Simulation summary

- Co (space group Fd-3m), (001) surface, 6.0 Å film: DFT-PBEsol density of states N(E) averaged over approximately E$_{F}$ ± 0.2 eV 1.373 states/eV per atom, electron spin polarization in an energy window around E$_{F}$ -71.37 %, maximum atom-resolved spin moment 1.863 μ_B
- HfN$_{3}$Zr$_{2}$(10-10) surface (space group P-3m1, no. 164), thickness t = 5.6 Å: DFT-PBE density of states N(E) averaged over approximately E$_{F}$ ± 0.2 eV 0.491 states/eV per atom
- Mg$_{3}$Sc(111) surface (space group Pm-3m, no. 221), thickness t = 10.3 Å: DFT-PBE density of states N(E) averaged over approximately E$_{F}$ ± 0.2 eV 0.955 states/eV per atom
- C$_{2}$TaV(110) surface (space group P4/mmm, no. 123), thickness t = 6.5 Å: DFT-PBEsol density of states N(E) averaged over approximately E$_{F}$ ± 0.2 eV 0.646 states/eV per atom
- CrTaO4 (space group Cmmm), (010) surface, 13.1 Å film: DFT-PBE density of states N(E) averaged over approximately E$_{F}$ ± 0.2 eV 0.106 states/eV per atom, electron spin polarization in an energy window around E$_{F}$ 99.84 %, maximum atom-resolved spin moment 2.815 μ_B
- HfMoN$_{2}$(11-20) surface (space group P-6m2, no. 187), thickness t = 5.9 Å: DFT-PBE density of states N(E) averaged over approximately E$_{F}$ ± 0.2 eV 0.578 states/eV per atom
- Si3GeSn2 (space group Imm2): DFT-PBEsol (remark: doubtful) density of states N(E) averaged over approximately E$_{F}$ ± 0.2 eV 0.071 states/eV per atom
- AlCu(10-10) surface (space group R-3m, no. 166), thickness t = 6.4 Å: DFT-PBE density of states N(E) averaged over approximately E$_{F}$ ± 0.2 eV 0.315 states/eV per atom
- NbSi$_{2}$Ti(100) surface (space group Immm, no. 71), thickness t = 5.4 Å: DFT-PBE density of states N(E) averaged over approximately E$_{F}$ ± 0.2 eV 0.897 states/eV per atom
- GeSiTi$_{2}$(010) surface (space group C2/m, no. 12), thickness t = 7.3 Å: DFT-PBE density of states N(E) averaged over approximately E$_{F}$ ± 0.2 eV 0.792 states/eV per atom
- FeSi-type CrSi(001) surface, thickness t = 9.1 Å: DFT (LDA) (remark: doubtful) density of states N(E) averaged over approximately E$_{F}$ ± 0.2 eV 0.998 states/eV per atom
- Mn (space group Fm-3m): DFT-PBE (remark: doubtful) density of states N(E) averaged over approximately E$_{F}$ ± 0.2 eV 1.502 states/eV per atom, average v$_{F}$ 3.967 10⁵ m/s
- NiSi2 (space group Fm-3m): DFT-PBE density of states N(E) averaged over approximately E$_{F}$ ± 0.2 eV 0.298 states/eV per atom, average v$_{F}$ 6.909 10⁵ m/s
- CuBiOTe (space group P4/nmm): DFT (LDA) (remark: doubtful) density of states N(E) averaged over approximately E$_{F}$ ± 0.2 eV 0.077 states/eV per atom
- TiGe2, (010) film, about 11 Å thick, with Si for the outermost Ge: DFT (r2SCAN) density of states N(E) averaged over approximately E$_{F}$ ± 0.2 eV 0.489 states/eV per atom
- HfN$_{2}$Zr (space group P4/mmm, no. 123): DFT-PBE density of states N(E) averaged over approximately E$_{F}$ ± 0.2 eV 0.309 states/eV per atom, average v$_{F}$ 10.08 10⁵ m/s
- W2Ta (space group P-3m1), (10-10) surface, 3.9 Å film: DFT (r2SCAN) density of states N(E) averaged over approximately E$_{F}$ ± 0.2 eV 1.087 states/eV per atom
- AgCa(001) surface (space group Cmcm, no. 63), thickness t = 9.4 Å: DFT-PBE density of states N(E) averaged over approximately E$_{F}$ ± 0.2 eV 0.584 states/eV per atom
- Mo$_{5}$W(100) surface (space group C2/m, no. 12), thickness t = 3.8 Å: rev-vdW-DF2 density of states N(E) averaged over approximately E$_{F}$ ± 0.2 eV 1.262 states/eV per atom
- GeNiPdSi(110) surface (space group Pmm2, no. 25), thickness t = 7.0 Å: DFT-PBEsol density of states N(E) averaged over approximately E$_{F}$ ± 0.2 eV 0.373 states/eV per atom
- NbSe$_{3}$Ta(010) surface (space group P2$_{1}$/m, no. 11), thickness t = 6.9 Å: DFT (r2SCAN) density of states N(E) averaged over approximately E$_{F}$ ± 0.2 eV 0.453 states/eV per atom
- Pt$_{2}$Si(100) surface (space group I4/mmm, no. 139), thickness t = 5.9 Å: DFT-PBE density of states N(E) averaged over approximately E$_{F}$ ± 0.2 eV 0.366 states/eV per atom
- Al$_{2}$Pd$_{3}$ (space group I4/mmm, no. 139): DFT-PBE density of states N(E) averaged over approximately E$_{F}$ ± 0.2 eV 0.333 states/eV per atom
- AlCoRu (space group I4mm, no. 107): DFT-PBE density of states N(E) averaged over approximately E$_{F}$ ± 0.2 eV 0.706 states/eV per atom, average v$_{F}$ 3.079 10⁵ m/s, electron spin polarization in an energy window around E$_{F}$ 17.20 %, maximum atom-resolved spin moment 1.412 μ_B